First-principles data

Calculations on Ga3NiSc3Si2 (No. 189) with DFT-r2SCAN yield a phonon-limited basal-plane resistivity at 300 K of 27.64 uOhm cm, a 300 K lattice-scattering resistivity along c of 46.61 uOhm cm, a λ_e-ph of 0.332 and an electronic mean free path ℓ at 300 K of 7.122 nm.
Calculations on TiLi2I6 (No. 148) with r2SCAN+D3(BJ) yield a hole effective mass (harmonic mean over directions) of 0.600 m₀.
With DFT-r2SCAN, we obtain for Ga3RuSr (No. 107) a (ρλ)_c of 25.44 10⁻¹⁶ Ω m².
With DFT-PBEsol, we obtain for Ru4La4Si3Ge (No. 107) (external pressure of 1 GPa) a DOS within ~0.4 eV of E_F of 0.693 states/eV per atom.
Calculations on ZnHg2SeTe2 (No. 44) (under uniaxial strain of -2.4% in the [100] direction) with DFT-r2SCAN yield a min. optical phonon freq. at Γ (imag. as negative) of 12.44 cm^-1.
Calculations on Mn3CoNi2 (Pmmm) with PET-OMat-S (machine-learned potential) (remark: not the ground state) yield a G_H of 75.89 GPa, a Young's modulus (Voigt–Reuss–Hill average) of 152.3 GPa, a ν (Hill average) of 0.004, a longitudinal sound velocity v_l (polycrystalline) of 4.176 km/s, an aggregate shear-wave velocity V_S of 2.948 km/s and a Debye temperature Θ_D from the average sound velocity of 430.5 K.
With TM, we obtain for IrSi2 (No. 64) an average volume per atom of 14.5 Å^3/atom.
Calculations on La6As2SbBi3 (No. 12) with optB88-vdW (remark: doubtful: it includes the strain energy of another functional's geometry) yield a ΔE_f of -1.28 eV per atom.